{"formula": "gas-phase reaction Nb(NtBu)(NEt2)3 + H2 → Nb(NtBu)H(NEt2)2 + HNEt2", "xc": "transition-state theory on r2SCAN-D4//PBE0-D3(BJ)", "remark": "not checked against measurements", "log10 of the rate per molecule in s⁻¹ under 100 Pa of the co-reactant (200 °C)": -8.1, "log10 of the rate per molecule in s⁻¹ under 100 Pa of the co-reactant (300 °C)": -6.1, "log10 of the rate per molecule in s⁻¹ under 100 Pa of the co-reactant (400 °C)": -4.7}
{"formula": "(In, Ta)-codoped t-ZrO₂ (P42/nmc) with dopants on 6.25% and 6.25% of cation sites, respectively", "case": "cell and ions relaxed to zero stress, single Zr₂₈In₂Ta₂O₆₄ SQS cell", "xc": "GGA-PBEsol", "remark": "not checked against measurements", "mean optical permittivity": 5.57}
{"formula": "shorted metal-ferroelectric-metal structure of Pca2_1 Hf₀.₅Zr₀.₅O₂(001) with Mo(110) as top and bottom electrodes", "case": "8 cation planes thick, ordered alloy, bcc Mo strained to fit the film, abrupt single-domain model, polarization counted from cubic fluorite, polarized from bottom to top, with one O vacancy between cation planes 4 and 5 from the bottom, on a site that is threefold in the bulk, one per 79 Å², neutral cell, planes counted from the interface that the polarization points away from", "xc": "r2SCAN+rVV10", "remark": "not checked against measurements", "mean cation Bader charge in cation plane 1 [e]": 2.44, "mean cation Bader charge in cation plane 2 [e]": 2.67, "mean cation Bader charge in cation plane 3 [e]": 2.67, "mean cation Bader charge in cation plane 4 [e]": 2.54, "mean cation Bader charge in cation plane 5 [e]": 2.62, "mean cation Bader charge in cation plane 6 [e]": 2.67}
{"formula": "H-covered Si(110)", "case": "reaction Si2H6(g) + H* → Si2H5* + H2(g) (exchange with a surface group; the molecule's Si atom gives one of its own H atoms to the leaving group, and takes the surface's) at a surface Si atom, 1.25 nm² cell", "xc": "r2SCAN+rVV10", "zero-point correction to the activation barrier (from the adsorbed state) [eV]": -0.10, "zero-point correction to the transition-state energy (relative to the separated reactants) [eV]": -0.08, "zero-point correction to the adsorption energy before reaction [eV]": 0.02, "zero-point correction to the reaction energy (from the separated reactants to the separated products) [eV]": -0.10}
{"formula": "second intermediate in the aqueous cleavage of the Si-N bond of Si(NH2)2(OH)-NHSiH3 (a cluster model of silicon nitride) by acetic acid", "case": "3 further explicit waters, etchant at 1 mol/L, associative path; at this point: adduct", "xc": "ωB97M-V/SMD//B3LYP-D4", "Si-N Wiberg bond order (bond to the leaving group)": 0.75, "intrinsic atomic orbital charge on the central Si [e]": 1.77, "intrinsic atomic orbital charge on the leaving N [e]": -1.18}
{"formula": "a-In-Ga-O (cation ratio In:Ga = 1:2)", "case": "In atom (bonded to 6 O; 2.83 Å from the defect) at interstitial H (charge -1; as a hydroxyl; nearest metals Ga at 2.5 Å, In at 2.6 Å, Ga at 2.6 Å, In at 2.8 Å and Ga at 2.9 Å)", "xc": "r²SCAN", "remark": "such values missed their lab check, which had only other elements; a learned potential made the glass; metals trap two of the electrons, and in HSE06 such forms are almost never as stable as charge +1; includes a lasting rearrangement of the glass", "quadrupole coupling C_Q of ¹¹⁵In [MHz]": 131, "field-gradient asymmetry η": 0.77}
{"formula": "bare NiSi(010), in the setting Pnma, whose b is the shortest axis", "case": "surface Si atom (bonded to 4 Ni and Si, and to C of the adsorbate; 0.1 Å above the adsorbate-free surface's top heavy atom) beside reacted CF2 (split into CF (on Ni and Si) and F (on Si)), coverage 0.89 per nm²", "xc": "RPBE ΔSCF on r2SCAN+rVV10 geometries", "remark": "its lab check passed, but had no case like this; the thin slab distorts; the surface is metastable, as it has a lower form; other products may be lower", "core-level Si 2p3/2 binding energy (from the Fermi level, calibrated to one measured line) [eV]": 99.30, "core-level Si 2p3/2 binding-energy shift (relative to the substrate's own line) [eV]": -0.38}
{"formula": "SiO₂ layer on Si(110)", "case": "Si dangling bond (backed by three Si, a centre of the Pb family) near the interface, 0.7 Å into the Si from interface 2, total charge 0, reaction: Si• + H2O → Si-OH + H", "xc": "HSE06", "remark": "one path at one site in one model; the bonds that change differ from those named; the released atom ends up bonded, not free; not checked against measurements", "energy of the transition state relative to the neutral dangling bond alone and H2O in the gas [eV]": 1.33}
{"formula": "hydrogenated amorphous silicon-carbon alloy (a-SiC:H) with 42 at.% H (model composition Si₄₀C₄₄H₆₀)", "case": "reaction Si-C + NH3 → Si-NH2 + H-C of one molecule with one Si-C bond, one representative site: d(Si–C) = 1.9 Å, attacked Si neighbors 4 C, leaving C neighbors 2 H + 2 Si, ∠Si–C–X = 106°, 108°, 109° from this bond", "xc": "rev-vdW-DF2 on r2SCAN+rVV10 geometries", "remark": "barely checked against measurements; the glass is a bond-switching model; probably about 0.2 eV too low, to judge by coupled cluster on molecules", "transition-state energy (relative to the free gas and the empty glass) [eV]": 3.58, "activation barrier (from the molecule's lowest state beside the bond) [eV]": 3.50}
{"formula": "reaction AgCl(NH₃)⁺(g) → Ag(NH₃)(g) + Cl⁺(g)", "xc": "ωB97M-V//ωB97X-D3(BJ)", "remark": "not checked against measurements", "dissociation energy at 0 K [eV]": 8.13}
{"formula": "amorphous InGaZnO4", "case": "In atom (neighbours O at 2.09, 2.10, 2.14, 2.15 and 2.20 Å; nearest metal In at 3.23 Å; 2.67 Å from the defect) at interstitial H (charge 0; as H on metal; nearest metals Zn at 1.9 Å, In at 2.7 Å, Ga at 2.9 Å, Ga at 3.2 Å and In at 3.2 Å)", "xc": "HSE06 on r2SCAN geometries", "remark": "a learned potential made the glass; the structure isn't a minimum in HSE06; this form is never the stable one in HSE06", "net s spin on the atom (in its PAW sphere) [electrons]": -0.003, "net p spin on the atom (in its PAW sphere) [electrons]": -0.002, "net d spin on the atom (in its PAW sphere) [electrons]": 0.003}
{"formula": "the 180° domain wall on (31-40) in wurtzite CuI", "case": "an IDB* with a kink every 3½ cells, whose step moves those kinks, at +3% biaxial strain across the polar axis", "xc": "r2SCAN+rVV10", "mean bond length of Cu (inside a domain) [Å]": 2.623, "mean bond length of Cu (at the wall) [Å]": 2.638, "mean bond length of Cu (at the moving wall's transition state) [Å]": 2.630}
{"formula": "F adsorbed on Ir(111)", "case": "most favorable site, 1.7 F atoms nm⁻²", "xc": "rev-vdW-DF2", "height of F above the clean surface's top atoms [Å]": 2.03, "distance from F to the nearest Ir [Å]": 1.96, "Bader charge of F [e]": -0.54}
{"formula": "amorphous mixed oxide of indium, gallium and zinc in the atomic proportions 4:2:3", "case": "O atom (bonded to 2 In and 1 Zn; 3.50 Å from the defect) at interstitial H (charge -1; as H on metal; nearest metals In at 1.7 Å, In at 2.4 Å, In at 3.1 Å, Zn at 3.3 Å and Zn at 3.6 Å)", "xc": "LAK on r2SCAN geometries", "remark": "such values missed their lab check; a learned potential made the glass; usually not the lowest form at this charge; the sign means little, as η is near 1", "quadrupole coupling C_Q of ¹⁷O [MHz]": -3.00}
{"formula": "Te_S point defect in suspended monolayer 2H-MoS₂", "xc": "r2SCAN+rVV10", "remark": "a lower bound, as the guest's own compounds aren't counted; not checked against measurements", "formation energy when neutral (Mo-rich, with Te from solid Te) [eV]": -0.26, "formation energy when neutral (S-rich, with Te from solid Te) [eV]": 1.13}
{"formula": "W native oxide, modeled as a-WO₃ with 4.1 OH/nm²", "case": "reaction O-H* + MoCl5 → O-MoCl4* + HCl, in-plane cell area 1.46 nm², pressure of the gas 10 Pa", "xc": "transition-state theory on rev-vdW-DF2//r2SCAN+rVV10", "remark": "this method missed its lab check on sticking probabilities; a lower path may exist; one patch of a glass that a learned potential made", "Arrhenius activation energy of the reaction from the adsorbed state (250 °C) [eV]": 1.06, "log10 of the rate constant of the reaction from the adsorbed state in s⁻¹ (250 °C)": 3.6, "log10 of the reverse rate constant in s⁻¹ (250 °C)": 12.1, "log10 of the reaction probability per collision (250 °C)": -4.2}